DFT results

USiS [P4/nmm], (100)-oriented surface, 3.7 Å thin film by PBEsol → magnetization M 0.84 μB per atom
MnCo3B2 [Fmm2] by PBEsol → magnetization M 0.85 μB per atom